Simulation summary

According to HSE06, Ru on Al's site in wurtzite AlN (P63mc) (charge -2, spin 3/2, about C3v symmetry, nucleus: Al with 4 N at 1.82 to 1.91 Å, 3.27 Å from the atom with the most spin, mean of 3 alike) has a quadrupole coupling eQVzz/h of ²⁷Al of -5.65 MHz, a field-gradient asymmetry η of 0.01, a net spin on the atom (in its Voronoi cell) of 0.009 electrons, a net s spin on the atom (in its PAW sphere) of 0.001 electrons, a net p spin on the atom (in its PAW sphere) of 0.001 electrons and a net d spin on the atom (in its PAW sphere) of 0.002 electrons.

According to RPBE//r2SCAN+rVV10, the reaction La(THF)* + THF(g) → La(THF)2* at a top La atom (originally bonded to 8 Cl) on (101̄0)-oriented LaCl₃ surface (1.96 nm² surface cell) (remark: not checked against measurements; a state may be metastable) has a reaction energy of the ligand's uptake of 0.41 eV.

According to rev-vdW-DF2//r2SCAN+rVV10, the etch step *Ir + *OH + HF(g) → *Ir-F + H2O(g) (HF turning OH into H2O; once the site has reacted with 1 HF) on bare IrO₂(110) surface (1.20 nm² surface cell) (remark: not checked against measurements; a better way to the gas may need less; a structure isn't fully relaxed; its electronic state is in doubt; other bonds change too) has a desorption energy of the gaseous product of 2.30 eV.

At the HSE06 (partly with r2SCAN force constants) + T-matrix level, interstitial Si in BN (F-43m) (neutral) (remark: not checked against measurements; from a small supercell, whose images affect the defect strongly) shows a lowest resonant phonon-scattering frequency (sharp or broad, from the scattering phase shifts) of 5.7 THz.

At the RPBE//rev-vdW-DF2 level, CH₂CH₂OH on the COD-covered Ru(0001) surface (1.3 COD nm⁻²) (1.59 nm² cell, cod: 1,5-cyclooctadiene) (remark: the same calculation in rev-vdW-DF2 missed its lab check on clean surfaces; the clean surface's cell may differ in width) shows a change in adsorption energy from the clean surface (positive if weaker) of 0.28 eV.

According to PBEsol (partly with r2SCAN force constants) + T-matrix and Boltzmann transport, B_In in c-indium sesquioxide (In site with C2 symmetry, +2 charge state, B off-center, free-carrier scattering neglected, defect concentration 1×10²⁰ cm⁻³) (remark: the same calculation in r2SCAN missed its lab check on dopants that give free carriers; the defect's scattering is probably a little low) has a lattice thermal conductivity at 300 K (free paths limited by boundaries to 20 nm) of 2.93 W/(m K), a lattice thermal conductivity at 300 K (free paths limited by boundaries to 100 nm) of 4.44 W/(m K) and a lattice thermal conductivity at 300 K (free paths limited by boundaries to 1000 nm) of 7.15 W/(m K).

At the r²SCAN level, RhAl (rhodium aluminide) (Pm3̄m) (under uniaxial tension along [110], all other stress components relaxed) (remark: past the first instability in r2SCAN) shows a shortest Rh-Al distance (among the unstrained crystal's neighbours, at the highest stress) of 2.48 Å, a longest Rh-Al distance (among the unstrained crystal's neighbours, at the highest stress) of 3.01 Å, a shortest Rh-Rh distance (among the unstrained crystal's neighbours, at the highest stress) of 2.91 Å, a longest Rh-Rh distance (among the unstrained crystal's neighbours, at the highest stress) of 3.31 Å, a shortest Al-Al distance (among the unstrained crystal's neighbours, at the highest stress) of 2.91 Å and a longest Al-Al distance (among the unstrained crystal's neighbours, at the highest stress) of 3.31 Å.

According to PBEsol on r2SCAN+rVV10 geometries, a shorted capacitor of polar (Pca21) HfO2 (001) between Ti-ended TiN(111) electrodes (8 cation planes thick, rock-salt TiN strained to fit the film, abrupt single-domain model, polarization counted from cubic fluorite, with 1/2 O added for each outermost cation at its top interface, at the bottom electrode) (remark: the same calculation in r2SCAN+rVV10 missed its lab check; includes any change in the interface's bonding) has a change in the electron barrier on polarization switching (pointing away from the electrode minus toward it) of -0.26 eV.